DFT results

| Crystal | Case | Method | Remark | log10 of the rate constant (s⁻¹) for reaction from the adsorbed state at 100 °C | log10 of the rate constant (s⁻¹) for reaction from the adsorbed state at 200 °C | log10 of the rate constant (s⁻¹) for reaction from the adsorbed state at 300 °C | log10 of the rate constant (s⁻¹) for reaction from the adsorbed state at 400 °C |
|---|---|---|---|---|---|---|---|
| hydroxylated α-Al2O3(0001), with 15.3 bridging OH per nm² | reaction O-H* + AlH3(NMe3) → O-AlH2(NMe3)* + H2 (first ligand exchange), 1.37 nm² cell | transition-state theory on r²SCAN+rVV10 | this method missed its lab check on barriers; a higher saddle may lie on the way | 4.4 | 6.2 | 7.3 | 8.1 |